First-principles data

Y₃FeAl₅ [P6̄2m] by SevenNet-l3i5 (machine-learned potential) (remark: not the ground state; without LO-TO splitting) → highest Γ-point phonon frequency 265 cm-1
In₄GaYN₆ [P3] by SevenNet-l3i5+D3(BJ) (machine-learned potential) (remark: without LO-TO splitting) → highest Γ-point phonon frequency 581 cm-1
Ru₂Co₂Ni [I4mm] by DFT-r2SCAN (remark: doubtful; without LO-TO splitting) → highest Γ-point phonon frequency 255 cm-1
Zr6InBi [Pm-3] by DFT-PBEsol (remark: without LO-TO splitting) → highest Γ-point phonon frequency 235 cm-1
Mg₆Ni₂Ag [P3̄m1] by DFT-PBEsol (remark: without LO-TO splitting) → highest Γ-point phonon frequency 321 cm-1
NbV5 [Cmmm] by DFT-r2SCAN (remark: without LO-TO splitting) → highest Γ-point phonon frequency 270 cm-1
Tl₂SnSe₃ [P1̄] by PET-OMAD-S (machine-learned potential) (remark: without LO-TO splitting) → highest Γ-point phonon frequency 241 cm-1
NaLiCrO4 [I-4] by PET-OMat-S (machine-learned potential) (remark: without LO-TO splitting) → highest Γ-point phonon frequency 884 cm-1
C₆H₂Br₂N₂O [P2₁2₁2₁], at 3 GPa by r2SCAN+D3(BJ) (remark: without LO-TO splitting) → highest Γ-point phonon frequency 3237 cm-1
antiperovskite Ba3SnO [Pm-3m], -1.5% uniaxial strain along [001] by MACE-MPA-0 (machine-learned potential) (remark: without LO-TO splitting) → highest Γ-point phonon frequency 151 cm-1
La₂Cu₂ZnCd [P3̄m1] by MACE-MPA-0 (machine-learned potential) (remark: without LO-TO splitting) → highest Γ-point phonon frequency 142 cm-1
SnSc2Se2Te2 [Imm2] by PET-MAD-S 1.6 (machine-learned potential) (remark: without LO-TO splitting) → highest Γ-point phonon frequency 245 cm-1
Ga₈N₃Sb₅ [P3m1] by PET-OMAD-S (machine-learned potential) (remark: without LO-TO splitting) → highest Γ-point phonon frequency 621 cm-1
CaZrN₂ [R3̄m], on the lattice of SrZrN2 by DFT-PBEsol (remark: without LO-TO splitting) → highest Γ-point phonon frequency 546 cm-1
Ti₃Mo₅ [P4/mmm] by PET-OMat-S (machine-learned potential) (remark: without LO-TO splitting) → highest Γ-point phonon frequency 265 cm-1
MnFeAu₄Ga₂ [P4/mmm] by DFT (LDA) (remark: without LO-TO splitting) → highest Γ-point phonon frequency 203 cm-1
CuAgCdSnSe₂Te₂ [P1] by PET-MAD-S 1.6 (machine-learned potential) (remark: without LO-TO splitting) → highest Γ-point phonon frequency 207 cm-1
TaTe3Se [Ama2] by DFT-PBEsol (remark: without LO-TO splitting) → highest Γ-point phonon frequency 204 cm-1
Ti₄CdSiC₂ [P6̄m2] by DFT-HSE06 (remark: without LO-TO splitting) → highest Γ-point phonon frequency 656 cm-1
MnPtCoAl [F4̄3m] by DFT-PBEsol (remark: without LO-TO splitting) → highest Γ-point phonon frequency 308 cm-1
Ti₂TaMoNi₂ [P4mm] by DFT-PBEsol (remark: without LO-TO splitting) → highest Γ-point phonon frequency 262 cm-1
ReNiSn [F4̄3m] by DFT-r2SCAN (remark: without LO-TO splitting) → highest Γ-point phonon frequency 241 cm-1
TiSiSe [P4/nmm], on the lattice of ZrSiSe by DFT-PBEsol (remark: without LO-TO splitting) → highest Γ-point phonon frequency 328 cm-1
Li9BiSb2 [Immm] by DFT-PBEsol (remark: without LO-TO splitting) → highest Γ-point phonon frequency 399 cm-1